Simulation summary

Compound & Space group & Case & Functional & Remark & Result \\
\hline
InGaAsSb & P2221 & (110) surface, 13.0 Å film & HSE06 hybrid DFT & - & valence band maximum below the vacuum level 5.01 eV \\
In8 N3 Sb5 & Cm, no. 8 & neutral indium vacancy (site 1 of 8), 48-atom cell & r2SCAN meta-GGA & - & mean outward relaxation of the nearest neighbours around the defect 0.876 angstrom; max. displacement of host atoms 0.883 angstrom \\
As4 B1 Ga2 In1 & Cm, no. 8 & - & MACE-MPA-0 (machine-learned potential) & - & elastic-constant Debye temperature T$_{D}$ 279.3 K \\
Co2Se2BrCl & P-1 & - & r²SCAN+rVV10 & - & compression modulus 38 GPa \\
Hf1 Sb1 Te1 & C2/m, no. 12 & neutral hafnium vacancy, 30-atom cell, from the pure elements & r2SCAN meta-GGA & - & formation energy 3.65 eV \\
Ca2MnI6 & R-3 & sheet, 1 layer & BEEF-vdW & doubtful: it includes the strain energy of another functional's geometry & ΔE$_{f}$ -1.44 eV atom⁻¹ \\
Rb2PdSSe & Cmc21 & - & MS-PBEl & - & average electron effective mass 0.79 mₑ \\
V7SiAl4C4 & Aem2 & far pair & DFT (PBEsol) & - & electronic DOS in a window of about ±0.4 eV centered on the Fermi energy 0.540 states/eV per atom; pair interaction energy (negative = attractive) -0.053 eV \\
Ge2 Pt5 Si3 Ti5 & Imm2, no. 44 & - & r²SCAN0 & - & computed largest spacing between adjacent energy levels near the Fermi level 2.558 eV; computed HOMO-LUMO gap 2.558 eV \\
InGa5Te4S2 & Cm & sheet, 3 layers & rVV10 & doubtful & electron affinity χ 4.62 eV \\
Pb2SnSeTe2 & P1 & neutral Te vacancy (site 2 of 4), 24-atom cell, from the pure elements & HSE06 hybrid DFT & doubtful: it includes the strain energy of another functional's geometry & formation energy 2.05 eV \\
NbMo & Pm-3m & (110) surface, 13.6 Å film & DFT (PBEsol) & - & surface energy γ 2.87 J/m^2 \\